Calculated properties

## trigonal Se (P3221), neutral Cu interstitial, 27-atom cell, from the pure elements
DFT (LDA) results
remark: doubtful: it includes the strain energy of another functional's geometry
E_f: 0.83 eV

## ZrSnGeSi3N8 (Pm, monoclinic)
r²SCAN+rVV10 results
electron band mass: 0.40 m₀

## β-Si3N4 (P6_3/m, hexagonal), S-for-N substitution (S_{N}) (site 1 of 2), substituted fraction x = 1/16
DFT-PBE results
remark: doubtful
net μ_spin per cell: 0.159 Bohr magnetons
maximum atom-resolved spin moment: 0.010 Bohr magnetons

## (11-20) L11 PtCo surface, thickness t = 6.8 Å
MEAM (force field) results
surface energy σ: 2.30 J m⁻²

## In3P2As (Imm2), (100) surface, 8.4 Å film
r²SCAN+D4 results
remark: doubtful: it includes the strain energy of another functional's geometry
surface energy σ: 0.74 J m⁻²

## (001) Al surface, thickness t = 6.0 Å
DFT-PBE results
E_vac − E_F: 4.43 eV
measured: work function = 4.41 eV (fcc, (001) face)

## NbReSi (P31m, trigonal), Ge-for-Si substitution (Ge_{Si}) (6-fold site), substituted fraction x = 1/9
DFT-PBEsol results
remark: doubtful: it includes the strain energy of another functional's geometry
substitution energy E_sub: 1.15 eV

## (10-10) HfN surface (P6_3/mmc, hexagonal), thickness t = 10.8 Å
vdW-DF-C09 results
remark: doubtful: it includes the strain energy of another functional's geometry
surface energy σ: 2.75 J m⁻²

## ordered InP0.5Sb0.5 (R3m, rhombohedral)
DFT-PBE results
length of lattice vector a: 4.435 Å
unit-cell edge length c: 21.84 Å
density: 5.118 g/cm3
mean nearest-neighbour distance: 2.651 Å
shortest interatomic contact: 2.575 Å

## cubic Ag2O (Pn-3m), (111) surface, 10.9 Å film
DFT-HSE06 results
ionization potential: 5.75 eV

## GeC (P6_3/mmc, hexagonal), 2D sheet, layer count 3
DFT-HSE06 results
calculated E_gap: 1.43 eV

## Y2Sc2InN5 (C2/m, monoclinic)
DFT-PBE results
compression modulus: 168 GPa

## MgIn3 (I4/mmm, tetragonal), Cd-for-In substitution (Cd_{In}) (site 1 of 2), substituted fraction x = 1/27
DFT-PBE results
length of lattice vector a: 4.595 Å
unit-cell edge length c: 9.592 Å
avg. dopant–NN distance (12 neighbors): 3.266 Å
ΔV_atom/V_atom: -0.349 %

## FeCu4Al5 (C2/m, monoclinic)
DFT-PBEsol results
formation enthalpy: -0.22 eV per atom

## H2Cd2O2BrCl (P3m1, trigonal), S-for-Br substitution (S_{Br}), S doping level: 25%
DFT-PBEsol results
remark: doubtful
net μ_spin per cell: 0.375 Bohr magnetons
maximum atom-resolved spin moment: 0.178 Bohr magnetons

## RhPtO4 (Cmmm, orthorhombic)
DFT-PBE results
lowest optical phonon frequency at Γ (imaginary shown as negative): -142.1 cm-1